Simulation summary

Formula, Symmetry, Case, Theory, Result
perovskite Ti₃AlN, -, +1.2% [001] uniaxial strain, BLYP, V/N 15 A^3/atom
Mg2Hg2STe3, P3m1, -, HSE06 hybrid DFT, calculated min. direct gap 0.385 eV; directionally averaged hole effective mass (harmonic mean) 0.179 mₑ
Mg3NbAu4, P4/mmm, -1% biaxial strain in the (001) plane, DFT (PBEsol), E_strained − E_unstrained 1.153 meV atom⁻¹; average in-plane stress (σ_xx + σ_yy)/2 (tensile > 0) -1.006 GPa
tetragonal Ni₅GaP, "P4/mmm, no. 123", -, HSE12s+SOC, calculated E_g 0.0 eV